DFT results

Experiment gives ScBr3 (R-3) an optical gap of 3.5 eV (p to d band edge, approximate, optical absorption).
Task: estimate the HSE06 result for scandium tribromide (ScBr3) (space group Pm-3m).
Answer: calculated direct band gap 3.605 eV

Task: estimate the HSE06+D3(BJ) result for C2I4S2 (space group P2_1/c).
Answer: calculated direct band gap 2.558 eV and direction-averaged hole mass mh (harmonic mean) 0.754 m_0